Compound; Space group; System; Functional; N(E) within ~0.4 eV of EF [states/eV per atom]
monoclinic C1 Ga1 Ti3; C2/m, no. 12; point defect Mg_Ti (next to 1 C), 1-in-18 replacement; r2SCAN; 0.663
cubic Nb1 W4 Zr1; F-43m, no. 216; point defect Ta_Zr, 1-in-4 replacement; SCAN; 0.656
orthorhombic Ag2 Ca1 Ge2; Fmmm, no. 69; -; PBEsol+D3(BJ); 0.322
MgCu5Ga2; P4/mmm; neutral Cu vacancy (14-fold site), 32-atom cell; HSE06; 0.230